compound	symmetry	case	functional	remark	E_form [eV]
C3Si	P-4m2	neutral Si-on-C antisite (next to 2 C and 2 Si), under +1% of biaxial strain in the (001) plane, 32-atom cell, Si-rich	SevenNet-0 (machine-learned potential)	-	1.65
TiTaSi2	Immm	neutral tantalum vacancy, +1% biaxial strain in the (010) plane of the ordered structure, 32-atom supercell, referenced to the pure elements	MACE-MPA-0 (machine-learned potential)	-	1.17
B2 MgSc	-	neutral magnesium on the scandium site, 32-site supercell, μ_Mg at the Mg-rich limit	DFT-LDA	doubtful: it includes the strain energy of another functional's geometry	0.03
K2NaCl3	P-3m1	neutral chlorine vacancy (next to 3 K and 3 Na), 24-atom supercell under -1.2% (0001) biaxial strain ({111} of the parent cubic lattice), pure-element chemical potentials	SevenNet-l3i5 (machine-learned potential)	-	2.62